DFT results

According to r²SCAN+rVV10//rev-vdW-DF2, SiH3Cl* dissociation to SiH3* + Cl* on the (10-12) face of Si-terminated TaSi2 carrying 3.9 N(CH3)2 per nm² (surface cell area 1.53 nm²) (remark: not checked against measurements; a pose with a barely broken bond is lower; an adsorbed state may be short-lived; the surface itself rearranges; the layer rearranges into a higher form than its reference, and a lower one may exist) has an energy change of the surface reaction, each species adsorbed on its own of -0.68 eV.

According to r²SCAN+rVV10//rev-vdW-DF2, the reaction Al(CH3)* + H* → Al* + CH4* on Al/Cu-terminated η2-CuAl(001) (axes b < c < a) (remark: this method puts whole depositions too far uphill) has an energy change of the surface reaction, each species adsorbed on its own of -0.10 eV.

At the HSE06-D3(BJ)//r²SCAN+rVV10 level, the ligand transfer O* + Hacnac → O-H* + acnac* (acnac = 4-iminopent-2-en-2-olate), which hands acnac to a top Y atom (originally bonded to 5 O) on pristine bixbyite Y2O3(111) surface (1.94 nm² surface cell) (remark: not checked against measurements; the ligand ends on another atom) shows an energy change from the separated reactants to the product of -2.52 eV.

At the ωB97M-V//r²SCAN+rVV10 level, the ligand transfer F* + AlCl(CH3)2 → Cl* + AlF(CH3)2, which hands Cl to a top Pb atom (originally bonded to 7 F) on β-PbF2(111) (1.35 nm² cell) (remark: not checked against measurements; may include a rearrangement of the surface) shows an energy of reaction between the separated reactants and the separated products of -0.66 eV.

At the RPBE//rev-vdW-DF2 level, the step in which adsorbed CH3CH and adsorbed O react to give adsorbed CH2CH and adsorbed OH on Ir(100) (remark: not checked against measurements) shows an energy change of the surface reaction, each species adsorbed on its own of -0.32 eV.

According to HSE06-D3(BJ)//r²SCAN+rVV10, the reaction O-H* + O-SiH2(NEt2)* → (O)2SiH2* + HNEt2 (later ligand exchange; following O-H* + SiH2(NEt2)2 → O-SiH2(NEt2)* + HNEt2; the grafted Si is bonded to one O of the surface) on hydroxylated HfO2(001) of the monoclinic phase, with 7.6 bridging OH groups per nm² (1.06 nm² supercell) (remark: not checked against measurements) has a reaction energy ΔE with the products at infinite separation of 0.14 eV, a reaction energy with the products still adsorbed of -0.71 eV and a desorption energy of the gaseous byproduct of 0.84 eV.

According to rev-vdW-DF2//r²SCAN+rVV10, the reaction CH3* + H* → CH4(g) (recombinative desorption) at two bonded surface atoms (In-CH3 and As-H) on otherwise clean InAs(110) surface (1.57 nm² surface cell) (remark: not checked against measurements) has a reaction energy with products at infinite separation of -0.53 eV, a ΔE_rxn (adsorbed products, before desorption) of -0.68 eV and a desorption energy E_des (gaseous product) of 0.15 eV.

According to rev-vdW-DF2, the reaction Hf(NH3)Cp2* → Hf(NH2)Cp2* + H* on Hf/N-terminated HfN(100) (remark: this method puts whole depositions too far uphill) has an energy change of the surface reaction, each species adsorbed on its own of -1.27 eV.

At the RPBE//rev-vdW-DF2 level, CH3CH(CH3)CH3(a) → CH3C(CH3)CH3(a) + H(a) on the Al-terminated (100) face of NiAl (remark: not checked against measurements) shows an energy change of the surface reaction, each species adsorbed on its own of -0.06 eV.

According to rev-vdW-DF2, the reaction NH3* + F* → NH2* + HF* on Al-terminated D023-ZrAl3(110) (remark: not checked against measurements) has an energy change of the surface reaction, each species adsorbed on its own of 1.01 eV.

At the r²SCAN+rVV10 level, the etch step (*O)3Si(CH3) + HF(g) + H2O(g) → (*O)3SiF + CH4(g) + H2O(g) (HF replacing CH3, with H2O as the proton's relay) on α-cristobalite SiO2(101) with 4.9 single silanols per nm² (1.63 nm² cell) (remark: not checked against measurements; other bonds change too) shows a net energy change from isolated reactants to isolated products of -1.41 eV, a final-state energy relative to the separated reactants (products still adsorbed) of -1.91 eV and an energy cost of releasing both volatile products from the surface into the gas phase of 0.50 eV.

According to HSE06-D3(BJ)//r²SCAN+rVV10, the etch step H(g) → H (on the site's own Si), with the surface's Si-Si parted (the first reaction of H• near the Si-Si back bond of (*Si)(*SiF)SiF2; once the site has reacted with 1 F2) on F-terminated Si(110) (one F per surface Si atom) (1.25 nm² surface cell) (remark: not checked against measurements) has an E_rxn (product minus isolated reactants) of -1.26 eV.

According to RPBE//rev-vdW-DF2, the reaction Ni(Me-amd)2* + O* → Ni(Me-amd)* + CH3NC(CH3)(O)NCH3* on Ni(111) (Me-amd: N,N'-dimethylacetamidinate) (remark: this method puts whole depositions too far uphill) has an energy change of the surface reaction, each species adsorbed on its own of 0.76 eV.

At the r²SCAN+rVV10 level, the reaction Si-O + H2S → Si-SH + H-O of one molecule with one Si-O bond in non-crystalline silicon oxycarbide containing 9 atom % C but no H (simulation cell Si42C10O64) (for one representative 1.66 Å Si–O bond, attacked Si coordinated by 3 O and 1 C, leaving O by 2 Si, Si–O–Si angle 129°) (remark: this method missed its lab check on reaction energies; the glass is a bond-switching model; other bonds change too) shows an energy of reaction from the separated gas molecule and glass, negative when energetically favored of 1.84 eV.

At the optB88-vdW//rev-vdW-DF2 level, SiF2I* ⟶ SiF2* + I* on the Si-terminated ZrSi2(021) surface (c < a < b) (remark: not checked against measurements) shows an energy change of the surface reaction, each species adsorbed on its own of -0.79 eV.

At the rev-vdW-DF2 level, the reaction CF2CCHCCF* → CCCHCCF2* + F* on Al/Cu-terminated θ-CuAl2(101) (remark: not checked against measurements) shows an energy change of the surface reaction, each species adsorbed on its own of -1.81 eV.

According to r²SCAN+rVV10, the reaction Si-O + HBr → Si-Br + H-O of one molecule with one Si-O bond in SiO2 glass with six Si atoms per OH group (represented by Si36O75H6) (representative scissile bond of 1.59 Å, attacked Si center 4-fold coordinated by O, departing O 2-fold by Si with a bond angle of 172°) (remark: this method missed its lab check on reaction energies; the glass is a bond-switching model; the attacked bond doesn't fully break) has an energy of reaction from the separated gas molecule and glass, negative when energetically favored of 1.27 eV.

According to rev-vdW-DF2, Ni(C2H5)Cl(a) → Ni(C2H4)Cl(a) + H(a) on the Al-terminated (10-11) face of Ni2Al3 (remark: this method puts whole depositions too far uphill; a bond is so stretched that an adsorbate may be little more than its pieces) has an energy change of the surface reaction, each species adsorbed on its own of -0.12 eV.

At the HSE06-D3(BJ)//r²SCAN+rVV10 with a ωB97M-V cluster correction level, the etch step (*Ge)(*GeF)(*Si)SiF + F(g) → (*GeF)(*Si)SiF2 + *Ge• (F• breaking the Si-Ge back bond, from the Si side) on (100)-(2×1) Si0.5Ge0.5 with one F on each dimer atom (bonded neighbors of one Si in the initial state: F (1.59 Å), Si (2.36 Å), Ge (2.39 Å), Ge (2.47 Å), lateral cell area 1.22 nm²) (remark: not checked against measurements; its electronic state is in doubt; one random arrangement of the alloy) shows an energy change from the separated reactants to the product of -3.74 eV.

At the RPBE//r²SCAN+rVV10 level, the etch step *OH + *OH → *O + H2O(g) (H2O forming from OH and a neighbouring OH; once the site has reacted with 2 HF) on bare (1-102)-oriented α-Al2O3 surface (1.22 nm² surface cell) (remark: not checked against measurements; the initial surface may have a lower form; the product is barely a minimum) shows a ΔE to the adsorbed products, before desorption of 1.33 eV.

According to optB88-vdW//rev-vdW-DF2, Cl loss from SiHCl3* to give SiHCl2* and Cl* on the Si-terminated (112) facet of tetragonal-phase MoSi2 already carrying 12.1 O adatoms per nm² (surface cell area 1.24 nm²) (remark: not checked against measurements; the surface itself rearranges; the layer has a lower arrangement that the search missed; may include a further rebuilding of the surface) has an energy change of the surface reaction, each species adsorbed on its own of -0.21 eV.

According to HSE06-D3(BJ)//r²SCAN+rVV10, the reaction PH2* + H* → PH* + H2(g) (elimination from an adsorbed fragment; the group's H leaves with the other site's H) at neighbouring atoms of two dimers in one row (Ge-PH2 and Ge-H) on otherwise H-passivated Ge(001)-2×1 surface (2.56 nm² surface cell) (remark: not checked against measurements; the path's product lies well above the lowest) has a reaction energy with products at infinite separation of 2.13 eV.

According to RPBE//rev-vdW-DF2, the step in which adsorbed WO(C2H5)F3 and adsorbed H react to give adsorbed WOF3 and adsorbed C2H6 on W(110) (remark: this method puts whole depositions too far uphill) has an energy change of the surface reaction, each species adsorbed on its own of -0.77 eV.

According to rev-vdW-DF2, the reaction HI* → H* + I* on Co/Si-terminated CoSi2(110) (remark: not checked against measurements) has an energy change of the surface reaction, each species adsorbed on its own of -1.24 eV.